Calculated properties

[HISS] Ge dangling bond backed by two Ge and one O, with the dangling-bond Ge swapped for Al, near the GeO₂ interface on Ge(001), 0.8 Å into the Ge from interface 1 (remark: one site in one model; the defect moves or rebonds away from this site; a hybrid's energy for a metal is a doubtful reference; not checked against measurements): passivation reaction energy (negative if exothermic) exchanging atoms with fcc Al and Ge (Fermi level at mid-gap of Ge) = -2.74 eV